DFT results

Formula	Symmetry	System	Method	Remark	Result	experiment
WReTiNbS8	Pmm2	-	r²SCAN+D3(BJ)	-	density of states within about 0.4 eV of the Fermi level 0.438 states/eV per atom	-
MnS2	Pnma	-	PBE	-	density of states within about 0.4 eV of the Fermi level 0.367 states/eV per atom; largest spin moment on one atom 2.561 μB	MnS2 (Pa-3): ordered moment 5 μB (for Mn, 4.2 K)
WS2	Pnma	-	PBE	-	density of states within about 0.4 eV of the Fermi level 0.543 states/eV per atom	-
W3NbS8	Pmm2	ε_[001] = +2.4%, uniaxial	r²SCAN+rVV10	-	density of states within about 0.4 eV of the Fermi level 0.213 states/eV per atom	-
ordered WSe0.75Te1.25	Pm	(001) plane strained biaxially by +1.5%, remaining dimensions unchanged	PBE+D3(BJ)	-	density of states within about 0.4 eV of the Fermi level 0.278 states/eV per atom; energy relative to the unstrained cell 6.443 meV/atom; mean in-plane stress, positive in tension 3.051 GPa	-
Ti8C5	R-3m	ε_[0001] = -1.5%, uniaxial	PBE	-	density of states within about 0.4 eV of the Fermi level 0.505 states/eV per atom; energy relative to the unstrained cell 2.410 meV/atom; uniaxial stress, positive in tension -4.160 GPa	-
Ta2ZrC3	P-3m1	+1.2% isotropic strain within the (0001) plane	LAK	-	density of states within about 0.4 eV of the Fermi level 0.259 states/eV per atom	-
AlTa3C2 MAX phase	-	ε_[1-100] = +1%, uniaxial	PBE	-	density of states within about 0.4 eV of the Fermi level 0.216 states/eV per atom; energy relative to the unstrained cell 1.643 meV/atom; uniaxial stress, positive in tension 3.791 GPa	-
Nb3VHf2N6	P3m1	-	LDA	-	density of states within about 0.4 eV of the Fermi level 0.509 states/eV per atom	-
Cu2Mn	Pnma	ε_[100] = +1.5%, uniaxial	PBE	-	density of states within about 0.4 eV of the Fermi level 0.641 states/eV per atom; largest spin moment on one atom 3.257 μB; energy relative to the unstrained cell 1.207 meV/atom; uniaxial stress, positive in tension 1.640 GPa	-
VSi5C6	P3m1	spins ferromagnetic	PBEsol	-	density of states within about 0.4 eV of the Fermi level 0.173 states/eV per atom; spin polarisation near the Fermi level 4.49 %; largest spin moment on one atom 0.399 μB	-
CrRuCuGa	P4mm	at 12 GPa	r2SCAN	-	density of states within about 0.4 eV of the Fermi level 0.581 states/eV per atom; largest spin moment on one atom 3.452 μB	-
CrMgCaO4	Fmm2	-	PBE	not the ground state; doubtful	density of states within about 0.4 eV of the Fermi level 0.466 states/eV per atom	-
PtZrSi	P4222	-	PBE	-	density of states within about 0.4 eV of the Fermi level 0.662 states/eV per atom	-
Ir3Mn	Cmcm	+1% isotropic strain within the (001) plane	PBEsol	-	density of states within about 0.4 eV of the Fermi level 0.962 states/eV per atom; largest spin moment on one atom 2.114 μB; energy relative to the unstrained cell 5.264 meV/atom; mean in-plane stress, positive in tension 6.180 GPa	-
ScB5P6	Amm2	on the lattice of AlB5P6	LDA	-	density of states within about 0.4 eV of the Fermi level 0.175 states/eV per atom	-